Calculated properties

| formula | space group | case | functional | result |
|---|---|---|---|---|
| zirconium orthogermanate | P4̄m2 | - | PBE | ΔHf -2.28 eV/atom |
| lithium lead tantalum oxide Li₂PbTa₂O₇ | I4/mmm | - | MACE-MPA-0 (machine-learned potential) | single-crystal elastic constant C44 76.27 GPa |
| CdZnSnO4 | Imma | -3% uniaxial strain along [100] | HSE06@PBE | calculated minimum direct band gap 2.080 eV |
| intermetallic Pd₂Ni₃ | Immm | spin-polarized, FM | r²SCAN | DOS within ~0.4 eV of EF 1.252 states/eV per atom; spin polarization near the Fermi level -76.73 %; maximum spin magnetic moment on a single atom 0.901 μB |